Relaxed structures from a DFT study of the etch step (*Ge)GeH2Cl + H2O(g) → *GeH + GeH2Cl(OH)(g) (H2O breaking the last Ge-Ge back bond) on Ge(111), with one H on each top Ge atom

They can include metastable forms, forms that only their symmetry keeps from distorting, and reference structures, such as a clean host or a free molecule. Many lattices were held, and may come from another functional. Learned potentials proposed many of the starting structures, and made any amorphous part.

A slab (1 Cl, 55 Ge and 19 H atoms), relaxed in r2SCAN+rVV10 with the first 27 atoms held:
75
Lattice="11.9997 0 0 -5.9999 10.3921 0 0 0 25" pbc="T T F"
H 0 0 6
H 4 0 6
H 8 0 6
H -2 3.464 6
H 2 3.464 6
H 6 3.464 6
H -4 6.928 6
H 0 6.928 6
H 4 6.928 6
Ge 0 0 7.541
Ge 4 0 7.541
Ge 8 0 7.541
Ge -2 3.464 7.541
Ge 2 3.464 7.541
Ge 6 3.464 7.541
Ge -4 6.928 7.541
Ge 0 6.928 7.541
Ge 4 6.928 7.541
Ge 0 2.309 8.358
Ge 4 2.309 8.358
Ge 8 2.309 8.358
Ge -2 5.773 8.358
Ge 2 5.773 8.358
Ge 6 5.773 8.358
Ge -4 9.237 8.358
Ge 0 9.237 8.358
Ge 4 9.237 8.358
Ge -0.003 2.299 10.796
Ge 3.997 2.298 10.791
Ge 7.997 2.298 10.796
Ge -2.005 5.763 10.796
Ge 1.995 5.766 10.797
Ge 5.997 5.765 10.796
Ge -4.005 9.229 10.796
Ge -0.005 9.228 10.796
Ge 3.996 9.229 10.798
Ge 1.999 1.146 11.61
Ge 5.996 1.144 11.613
Ge 9.998 1.144 11.619
Ge -0.003 4.608 11.614
Ge 3.997 4.606 11.606
Ge 7.997 4.606 11.615
Ge -2.005 8.072 11.612
Ge 1.997 8.074 11.618
Ge 5.996 8.073 11.62
Ge 1.994 1.145 14.05
Ge 3.996 4.604 14.047
Ge 5.991 1.145 14.053
Ge 9.995 1.144 14.063
Ge -0.006 4.611 14.057
Ge 7.998 4.609 14.059
Ge -2.005 8.078 14.055
Ge 1.989 8.083 14.066
Ge 6.002 8.081 14.069
Ge 1.996 3.453 14.838
Ge 5.999 3.453 14.839
Ge 9.998 3.453 14.845
Ge -0.008 6.919 14.844
Ge 3.995 6.917 14.835
Ge 8.001 6.917 14.846
Ge -2.007 10.386 14.844
Ge 0.001 0 14.853
Ge 7.99 0.001 14.852
H 0.038 0.019 16.397
H 7.969 0.016 16.398
H -1.997 3.458 16.395
H 2.007 3.451 16.389
H 5.997 3.45 16.39
H -3.989 6.918 16.396
H -0.011 6.919 16.394
H -2.002 10.387 16.394
Ge 3.98 6.758 17.256
H 5.209 6.039 17.834
H 2.693 6.133 17.817
Cl 4.049 8.771 18.091

A slab (1 Cl, 55 Ge and 19 H atoms), relaxed in r2SCAN+rVV10 with the first 27 atoms held:
75
Lattice="11.9997 0 0 -5.9999 10.3921 0 0 0 25" pbc="T T F"
H 0 0 6
H 4 0 6
H 8 0 6
H -2 3.464 6
H 2 3.464 6
H 6 3.464 6
H -4 6.928 6
H 0 6.928 6
H 4 6.928 6
Ge 0 0 7.541
Ge 4 0 7.541
Ge 8 0 7.541
Ge -2 3.464 7.541
Ge 2 3.464 7.541
Ge 6 3.464 7.541
Ge -4 6.928 7.541
Ge 0 6.928 7.541
Ge 4 6.928 7.541
Ge 0 2.309 8.358
Ge 4 2.309 8.358
Ge 8 2.309 8.358
Ge -2 5.773 8.358
Ge 2 5.773 8.358
Ge 6 5.773 8.358
Ge -4 9.237 8.358
Ge 0 9.237 8.358
Ge 4 9.237 8.358
Ge -0.012 2.309 10.795
Ge 3.988 2.308 10.794
Ge 7.989 2.308 10.795
Ge -2.01 5.774 10.795
Ge 1.989 5.775 10.8
Ge 5.991 5.774 10.795
Ge -4.007 9.24 10.795
Ge -0.005 9.235 10.8
Ge 3.987 9.235 10.799
Ge 1.99 1.155 11.617
Ge 5.989 1.154 11.612
Ge 9.991 1.153 11.614
Ge -0.009 4.617 11.614
Ge 3.992 4.617 11.609
Ge 7.992 4.617 11.611
Ge -2.007 8.083 11.613
Ge 1.993 8.08 11.64
Ge 5.994 8.084 11.608
Ge 1.995 1.154 14.061
Ge 5.994 1.151 14.054
Ge 9.995 1.152 14.056
Ge -0.007 4.621 14.056
Ge 3.994 4.615 14.05
Ge 7.996 4.615 14.054
Ge -2.003 8.082 14.056
Ge 1.988 8.089 14.096
Ge 6.001 8.084 14.05
Ge 1.993 3.465 14.843
Ge 5.996 3.46 14.838
Ge 9.997 3.46 14.839
Ge 4.005 6.924 14.846
Ge 7.999 6.923 14.838
Ge -2.004 10.39 14.843
Ge 5.995 10.39 14.846
Ge 7.996 0.014 14.859
Ge -0.013 6.922 14.861
H 7.996 0.054 16.404
H 2.001 3.468 16.393
H 6 3.464 16.389
H 10 3.46 16.389
H -0.035 6.905 16.407
H 8.001 6.92 16.389
H -1.996 10.389 16.392
H 5.997 10.384 16.396
Ge 4.156 6.814 17.275
H 4.014 5.385 17.824
H 5.423 7.473 17.845
Cl 2.493 7.926 18.14

A slab (1 Cl, 55 Ge and 19 H atoms), relaxed in r2SCAN+rVV10 with the first 27 atoms held:
75
Lattice="11.9997 0 0 -5.9999 10.3921 0 0 0 27.5" pbc="T T F"
H 0 0 6
H 4 0 6
H 8 0 6
H -2 3.464 6
H 2 3.464 6
H 6 3.464 6
H -4 6.928 6
H 0 6.928 6
H 4 6.928 6
Ge 0 0 7.541
Ge 4 0 7.541
Ge 8 0 7.541
Ge -2 3.464 7.541
Ge 2 3.464 7.541
Ge 6 3.464 7.541
Ge -4 6.928 7.541
Ge 0 6.928 7.541
Ge 4 6.928 7.541
Ge 0 2.309 8.358
Ge 4 2.309 8.358
Ge 8 2.309 8.358
Ge -2 5.773 8.358
Ge 2 5.773 8.358
Ge 6 5.773 8.358
Ge -4 9.237 8.358
Ge 0 9.237 8.358
Ge 4 9.237 8.358
Ge 0.003 2.314 10.795
Ge 4.003 2.314 10.795
Ge 8.004 2.308 10.796
Ge -1.994 5.77 10.795
Ge 2.002 5.777 10.799
Ge 6.003 5.768 10.795
Ge -3.993 9.24 10.789
Ge 0.005 9.24 10.795
Ge 4.002 9.237 10.795
Ge 2.004 1.156 11.605
Ge 6.004 1.157 11.615
Ge 10.006 1.153 11.616
Ge 0.007 4.62 11.625
Ge 4.001 4.621 11.622
Ge 8.006 4.617 11.615
Ge -1.994 8.081 11.605
Ge 2.004 8.085 11.622
Ge 6.009 8.081 11.594
Ge 2.007 1.157 14.043
Ge -1.99 8.084 14.044
Ge 6.014 8.084 14.031
Ge 6.004 1.155 14.059
Ge 10.003 1.153 14.06
Ge 0.004 4.618 14.071
Ge 3.999 4.609 14.07
Ge 8.005 4.617 14.059
Ge 1.994 8.083 14.07
Ge -3.988 6.93 14.831
Ge 4.012 6.931 14.822
Ge -5.989 10.39 14.831
Ge -1.996 10.389 14.835
Ge 8.005 0.001 14.853
Ge -1.996 3.462 14.851
Ge 1.999 3.453 14.858
Ge 6.008 3.463 14.854
Ge -0.006 6.926 14.859
H 8.006 0.006 16.404
H 2.003 3.407 16.402
H -1.998 3.459 16.401
H 6.014 3.456 16.404
H -3.992 6.941 16.381
H -0.036 6.949 16.403
H -5.977 10.377 16.382
H -2 10.384 16.384
Ge 4.164 6.998 17.238
H 5.381 6.254 17.792
H 4.107 8.413 17.816
Cl 2.433 5.966 18.061

A slab (1 Cl, 55 Ge, 21 H and 1 O atoms), relaxed in r2SCAN+rVV10 with the first 27 atoms held:
78
Lattice="11.9997 0 0 -5.9999 10.3921 0 0 0 27.5" pbc="T T F"
H 0 0 6
H 4 0 6
H 8 0 6
H -2 3.464 6
H 2 3.464 6
H 6 3.464 6
H -4 6.928 6
H 0 6.928 6
H 4 6.928 6
Ge 0 0 7.541
Ge 4 0 7.541
Ge 8 0 7.541
Ge -2 3.464 7.541
Ge 2 3.464 7.541
Ge 6 3.464 7.541
Ge -4 6.928 7.541
Ge 0 6.928 7.541
Ge 4 6.928 7.541
Ge 0 2.309 8.358
Ge 4 2.309 8.358
Ge 8 2.309 8.358
Ge -2 5.773 8.358
Ge 2 5.773 8.358
Ge 6 5.773 8.358
Ge -4 9.237 8.358
Ge 0 9.237 8.358
Ge 4 9.237 8.358
Ge 0 2.309 10.792
Ge 4.001 2.313 10.795
Ge 7.999 2.309 10.794
Ge -2 5.772 10.794
Ge 1.998 5.778 10.8
Ge 5.999 5.77 10.796
Ge -3.998 9.238 10.789
Ge 0.002 9.239 10.796
Ge 3.992 9.235 10.798
Ge 2.002 1.154 11.604
Ge 6 1.156 11.615
Ge 10.001 1.154 11.607
Ge 0.001 4.617 11.612
Ge 3.997 4.621 11.623
Ge 8.001 4.617 11.615
Ge -1.999 8.083 11.605
Ge 1.996 8.083 11.638
Ge 6.001 8.083 11.6
Ge 2.004 1.152 14.042
Ge 9.995 1.155 14.047
Ge -2 8.084 14.045
Ge 6.005 8.089 14.041
Ge 6.003 1.154 14.058
Ge -0.001 4.614 14.053
Ge 3.994 4.608 14.073
Ge 8 4.615 14.059
Ge 1.979 8.096 14.09
Ge 0.001 0.006 14.831
Ge 1.991 3.45 14.849
Ge -1.997 3.46 14.844
Ge -3.997 6.927 14.835
Ge 3.998 6.934 14.825
Ge -1.997 10.39 14.838
Ge 8.004 0.014 14.866
Ge 6.003 3.461 14.853
Ge -0.017 6.916 14.85
H 8.015 0.044 16.408
H 1.986 3.403 16.393
H -1.992 3.456 16.393
H 6.009 3.461 16.403
H -3.993 6.935 16.386
H -0.064 6.895 16.393
H -5.991 10.389 16.383
H -2.001 10.385 16.389
Ge 4.154 7.023 17.242
H 5.402 6.342 17.809
H 3.982 8.418 17.846
Cl 2.488 5.87 18.093
O 0.907 8.782 18.159
H 1.205 7.869 18.284
H -0.042 8.75 18.311

A slab (1 Cl, 55 Ge, 21 H and 1 O atoms), relaxed in r2SCAN+rVV10 with the first 27 atoms held:
78
Lattice="11.9997 0 0 -5.9999 10.3921 0 0 0 27.5" pbc="T T F"
H 0 0 6
H 4 0 6
H 8 0 6
H -2 3.464 6
H 2 3.464 6
H 6 3.464 6
H -4 6.928 6
H 0 6.928 6
H 4 6.928 6
Ge 0 0 7.541
Ge 4 0 7.541
Ge 8 0 7.541
Ge -2 3.464 7.541
Ge 2 3.464 7.541
Ge 6 3.464 7.541
Ge -4 6.928 7.541
Ge 0 6.928 7.541
Ge 4 6.928 7.541
Ge 0 2.309 8.358
Ge 4 2.309 8.358
Ge 8 2.309 8.358
Ge -2 5.773 8.358
Ge 2 5.773 8.358
Ge 6 5.773 8.358
Ge -4 9.237 8.358
Ge 0 9.237 8.358
Ge 4 9.237 8.358
Ge 0 2.31 10.794
Ge 4 2.308 10.792
Ge 8.001 2.308 10.794
Ge -1.999 5.772 10.794
Ge 1.999 5.772 10.793
Ge 6.002 5.777 10.799
Ge -4.004 9.236 10.798
Ge 0.001 9.239 10.79
Ge 4.006 9.235 10.798
Ge 2.001 1.154 11.61
Ge 6.001 1.154 11.61
Ge 10.002 1.153 11.612
Ge 0.002 4.617 11.614
Ge 4.002 4.617 11.605
Ge 8.002 4.617 11.613
Ge -1.998 8.083 11.605
Ge 2.001 8.083 11.603
Ge 6.002 8.082 11.642
Ge 4 4.613 14.045
Ge -1.992 8.081 14.046
Ge 1.996 8.086 14.042
Ge 2.004 1.151 14.053
Ge 6.004 1.151 14.052
Ge 10.001 1.154 14.055
Ge 0.003 4.616 14.058
Ge 8.004 4.613 14.057
Ge 6.002 8.081 14.097
Ge -1.995 3.46 14.849
Ge 2.006 3.459 14.84
Ge 6.002 3.459 14.836
Ge -3.981 6.92 14.843
Ge 0.006 6.925 14.841
Ge 3.984 6.919 14.825
Ge -1.995 10.387 14.838
Ge 2.005 10.39 14.844
Ge 0.003 0.009 14.856
H 0.008 0.04 16.406
H -1.994 3.458 16.399
H 2.023 3.463 16.391
H 5.998 3.45 16.387
H -3.923 6.905 16.392
H 0.011 6.933 16.391
H 3.914 6.9 16.367
H -1.992 10.382 16.389
H 2.008 10.379 16.394
H 6.065 8.154 17.602
H 5.933 5.59 17.879
Ge 5.738 6.972 18.498
O 4.075 7.233 19.044
H 3.81 6.608 19.728
Cl 7.029 7.04 20.226

A slab (1 Cl, 55 Ge, 21 H and 1 O atoms), relaxed in r2SCAN+rVV10 with the first 27 atoms held:
78
Lattice="11.9997 0 0 -5.9999 10.3921 0 0 0 27.5" pbc="T T F"
H 0 0 6
H 4 0 6
H 8 0 6
H -2 3.464 6
H 2 3.464 6
H 6 3.464 6
H -4 6.928 6
H 0 6.928 6
H 4 6.928 6
Ge 0 0 7.541
Ge 4 0 7.541
Ge 8 0 7.541
Ge -2 3.464 7.541
Ge 2 3.464 7.541
Ge 6 3.464 7.541
Ge -4 6.928 7.541
Ge 0 6.928 7.541
Ge 4 6.928 7.541
Ge 0 2.309 8.358
Ge 4 2.309 8.358
Ge 8 2.309 8.358
Ge -2 5.773 8.358
Ge 2 5.773 8.358
Ge 6 5.773 8.358
Ge -4 9.237 8.358
Ge 0 9.237 8.358
Ge 4 9.237 8.358
Ge 0.001 2.31 10.794
Ge 4.003 2.308 10.797
Ge 7.996 2.307 10.796
Ge -1.999 5.774 10.79
Ge 2.002 5.774 10.798
Ge 5.996 5.768 10.795
Ge -3.998 9.24 10.789
Ge 0.002 9.241 10.797
Ge 3.997 9.238 10.795
Ge 2.002 1.154 11.609
Ge 6.001 1.154 11.632
Ge 10 1.155 11.612
Ge 0.001 4.62 11.608
Ge 3.999 4.614 11.628
Ge 8.002 4.619 11.605
Ge -1.999 8.083 11.604
Ge 2.001 8.082 11.622
Ge 6.003 8.082 11.595
Ge 2.004 1.155 14.049
Ge 0.002 4.619 14.048
Ge 8 4.615 14.044
Ge -1.997 8.089 14.044
Ge 6.011 8.085 14.035
Ge 5.997 1.156 14.079
Ge 9.999 1.154 14.055
Ge 4.002 4.594 14.079
Ge 1.988 8.085 14.071
Ge 0.004 -0.001 14.831
Ge -1.997 3.466 14.834
Ge -3.991 6.924 14.826
Ge -0.013 6.922 14.849
Ge 4.007 6.922 14.813
Ge 8.004 0.001 14.858
Ge 1.986 3.455 14.854
Ge 6.017 3.463 14.867
Ge -2.004 10.39 14.855
H 1.941 3.421 16.395
H -1.995 3.468 16.384
H 6.051 3.474 16.409
H -3.995 6.93 16.378
H -0.041 6.932 16.394
H -5.987 10.38 16.383
H -2.012 10.373 16.403
H 2.022 10.387 16.408
Ge 4.207 6.978 17.225
H 5.362 6.14 17.775
H 4.233 8.38 17.837
O 4.03 3.122 18.09
Cl 2.421 6.049 18.11
H 3.457 3.897 18.185
H 4.054 2.734 18.969

A slab (1 Cl, 55 Ge, 21 H and 1 O atoms), relaxed in r2SCAN+rVV10 with the first 27 atoms held:
78
Lattice="11.9997 0 0 -5.9999 10.3921 0 0 0 27.5" pbc="T T F"
H 0 0 6
H 4 0 6
H 8 0 6
H -2 3.464 6
H 2 3.464 6
H 6 3.464 6
H -4 6.928 6
H 0 6.928 6
H 4 6.928 6
Ge 0 0 7.541
Ge 4 0 7.541
Ge 8 0 7.541
Ge -2 3.464 7.541
Ge 2 3.464 7.541
Ge 6 3.464 7.541
Ge -4 6.928 7.541
Ge 0 6.928 7.541
Ge 4 6.928 7.541
Ge 0 2.309 8.358
Ge 4 2.309 8.358
Ge 8 2.309 8.358
Ge -2 5.773 8.358
Ge 2 5.773 8.358
Ge 6 5.773 8.358
Ge -4 9.237 8.358
Ge 0 9.237 8.358
Ge 4 9.237 8.358
Ge -0.001 2.318 10.796
Ge 3.999 2.314 10.796
Ge 8 2.309 10.793
Ge -1.993 5.769 10.798
Ge 1.997 5.767 10.801
Ge 5.998 5.768 10.797
Ge -3.996 9.235 10.788
Ge -0.002 9.238 10.791
Ge 4.001 9.238 10.792
Ge 1.999 1.151 11.597
Ge 6 1.155 11.607
Ge 10.003 1.155 11.608
Ge 0.002 4.619 11.649
Ge 4 4.62 11.637
Ge 8.004 4.618 11.612
Ge -1.998 8.079 11.61
Ge 2.001 8.081 11.599
Ge 6.004 8.081 11.6
Ge 2.005 1.146 14.031
Ge 6 1.154 14.048
Ge 10.001 1.158 14.049
Ge 1.988 8.084 14.038
Ge 6.009 8.083 14.041
Ge 0.003 4.617 14.104
Ge 4.001 4.6 14.091
Ge 8.004 4.616 14.054
Ge -1.994 8.08 14.052
Ge 0.004 0.001 14.827
Ge -3.995 6.925 14.843
Ge 3.998 6.934 14.819
Ge -1.998 10.389 14.833
Ge 2.004 10.391 14.828
Ge 1.999 3.433 14.857
Ge 6.017 3.456 14.857
Ge 9.997 3.46 14.859
Ge 0.002 6.934 14.863
H 0.012 0.003 16.379
H 3.998 0.004 16.383
H 2.022 3.343 16.395
H 6.043 3.435 16.403
H 9.974 3.437 16.408
H 7.997 6.926 16.393
H 0.009 6.987 16.406
H 2.006 10.386 16.38
Ge 4.006 7.117 17.245
H 5.317 7.642 17.836
H 2.82 7.9 17.813
O 0.413 4.911 17.958
H 1.374 4.956 18.057
Cl 3.797 5.121 18.135
H 0.158 4.149 18.487

A slab (1 Cl, 55 Ge, 21 H and 1 O atoms), relaxed in r2SCAN+rVV10 with the first 27 atoms held:
78
Lattice="11.9997 0 0 -5.9999 10.3921 0 0 0 27.5" pbc="T T F"
H 0 0 6
H 4 0 6
H 8 0 6
H -2 3.464 6
H 2 3.464 6
H 6 3.464 6
H -4 6.928 6
H 0 6.928 6
H 4 6.928 6
Ge 0 0 7.541
Ge 4 0 7.541
Ge 8 0 7.541
Ge -2 3.464 7.541
Ge 2 3.464 7.541
Ge 6 3.464 7.541
Ge -4 6.928 7.541
Ge 0 6.928 7.541
Ge 4 6.928 7.541
Ge 0 2.309 8.358
Ge 4 2.309 8.358
Ge 8 2.309 8.358
Ge -2 5.773 8.358
Ge 2 5.773 8.358
Ge 6 5.773 8.358
Ge -4 9.237 8.358
Ge 0 9.237 8.358
Ge 4 9.237 8.358
Ge -0.001 2.308 10.794
Ge 4.003 2.307 10.79
Ge 8.004 2.306 10.793
Ge -2 5.776 10.788
Ge 2.005 5.773 10.798
Ge 5.997 5.773 10.798
Ge -4.004 9.233 10.796
Ge 0.005 9.233 10.797
Ge 4 9.235 10.8
Ge 10.003 1.15 11.623
Ge 2.003 1.153 11.602
Ge 6.003 1.151 11.603
Ge 0 4.62 11.599
Ge 4.003 4.61 11.621
Ge 8.004 4.618 11.598
Ge -1.998 8.082 11.613
Ge 2.005 8.078 11.633
Ge 5.998 8.08 11.63
Ge 1.998 1.147 14.038
Ge 6.008 1.153 14.04
Ge -0.004 4.622 14.036
Ge 8.01 4.619 14.033
Ge 10.003 1.149 14.071
Ge 4.01 4.596 14.07
Ge -1.995 8.089 14.058
Ge 2.005 8.081 14.086
Ge 6.005 8.08 14.083
Ge 4.005 0.011 14.838
Ge -1.996 3.465 14.833
Ge 1.985 3.457 14.817
Ge 6.029 3.456 14.835
Ge -3.986 6.918 14.843
Ge -0.001 6.921 14.848
Ge 0.01 0.003 14.858
Ge 7.997 0.004 14.857
Ge 4.007 6.904 14.859
H 0.062 0.036 16.402
H 4.005 0.015 16.389
H 7.954 0.037 16.401
H -1.998 3.48 16.384
H 1.889 3.458 16.364
H 6.102 3.463 16.377
H -3.972 6.901 16.393
H -0.012 6.907 16.399
Ge 3.997 6.765 17.28
O 4.01 3.333 17.865
H 2.726 6.145 17.861
H 5.247 6.136 17.888
H 3.143 2.943 18.019
Cl 3.995 8.823 18.024
H 4.581 2.936 18.531

A slab (1 Cl, 55 Ge, 21 H and 1 O atoms), relaxed in r2SCAN+rVV10 with the first 27 atoms held:
78
Lattice="11.9997 0 0 -5.9999 10.3921 0 0 0 27.5" pbc="T T F"
H 0 0 6
H 4 0 6
H 8 0 6
H -2 3.464 6
H 2 3.464 6
H 6 3.464 6
H -4 6.928 6
H 0 6.928 6
H 4 6.928 6
Ge 0 0 7.541
Ge 4 0 7.541
Ge 8 0 7.541
Ge -2 3.464 7.541
Ge 2 3.464 7.541
Ge 6 3.464 7.541
Ge -4 6.928 7.541
Ge 0 6.928 7.541
Ge 4 6.928 7.541
Ge 0 2.309 8.358
Ge 4 2.309 8.358
Ge 8 2.309 8.358
Ge -2 5.773 8.358
Ge 2 5.773 8.358
Ge 6 5.773 8.358
Ge -4 9.237 8.358
Ge 0 9.237 8.358
Ge 4 9.237 8.358
Ge 0 2.316 10.796
Ge 4 2.315 10.797
Ge 7.999 2.31 10.793
Ge -1.995 5.771 10.797
Ge 1.999 5.766 10.8
Ge 5.997 5.769 10.798
Ge -3.997 9.238 10.79
Ge -0.004 9.238 10.791
Ge 3.998 9.239 10.792
Ge 2.001 1.154 11.603
Ge 6 1.154 11.608
Ge 10.001 1.156 11.608
Ge 0.002 4.618 11.64
Ge 4.001 4.619 11.64
Ge 8.003 4.619 11.612
Ge -2 8.08 11.613
Ge 1.997 8.08 11.597
Ge 6.002 8.082 11.6
Ge 2.005 1.153 14.042
Ge 5.998 1.154 14.049
Ge 10.001 1.16 14.05
Ge 1.986 8.083 14.036
Ge 6.007 8.085 14.041
Ge 0.005 4.619 14.09
Ge 4.003 4.602 14.095
Ge 8.005 4.617 14.054
Ge -1.996 8.081 14.055
Ge 0.003 0.002 14.828
Ge -3.999 6.925 14.843
Ge 3.997 6.936 14.818
Ge -1.999 10.39 14.84
Ge 2.004 10.39 14.827
Ge 1.998 3.446 14.863
Ge -1.999 3.463 14.857
Ge 6.02 3.454 14.857
Ge 0 6.931 14.862
H 0.008 0 16.38
H 4.002 0.003 16.389
H 2.003 3.382 16.404
H 6.055 3.427 16.402
H 9.987 3.446 16.407
H 7.985 6.928 16.393
H 0.005 6.966 16.404
H 2.011 10.38 16.379
Ge 3.948 7.12 17.242
H 2.638 7.682 17.796
H 5.143 7.86 17.845
O 0.743 5.11 18.128
Cl 4.072 5.117 18.135
H 1.694 4.981 18.25
H 0.338 4.527 18.777
